First-principles data

tetragonal Ti<sub>2</sub>RuSi<sub>2</sub> [P4/mbm, tetragonal] (ε_[100] = -1.6%, uniaxial) was studied in r²SCAN, where its electronic DOS in a window of about ±0.2 eV centered on the Fermi energy equals 0.527 states/eV per atom, its E<sub>strain</sub> equals 2.902 meV/atom and its uniaxial stress σ (positive in tension) equals -3.837 GPa.
Within r²SCAN, Pd4CuNiIn6 [I4/mmm] is found to have a volume per atom of 16.9 Å^3/atom.